First-principles data

formula  symmetry  case  theory  remark  site spin magnetisation (Voronoi-cell integration) [electrons]
zircon-type hafnium orthosilicate  -  La_Hf-P_Si complex, charge +1, spin 1/2, about C2v symmetry, nucleus: La with 8 O at 2.29 to 2.49 Å, part of the defect, 2.43 Å from the atom with the most spin  DD-PBE0 on HSE06 geometries  -  0.028
monoclinic hafnium dioxide  -  point defect Rh_Hf, charge +2, spin 3/2, about C1 symmetry, nucleus: Hf with 7 O at 2.02 to 2.27 Å, 3.88 Å from the atom with the most spin  DD-PBE0 on HSE06 geometries  a lower, rearranged state exists  -0.009
beta-Si3N4  P63/m  Tc on Si's site, charge 0, spin 1/2, about Cs symmetry, nucleus: Si with 4 N at 1.71 to 1.75 Å, 3.01 Å from the atom with the most spin, mean of 2 alike  DD-PBE0 on HSE06 geometries  -  0.004
α-quartz silicon dioxide  -  point defect Cd_Si, charge +1, spin 3/2, about C1 symmetry, nucleus: Si with 4 O at 1.59 to 1.66 Å, 3.78 Å from the atom with the most spin  PBEsol on HSE06 geometries  a lower, rearranged state exists  -0.007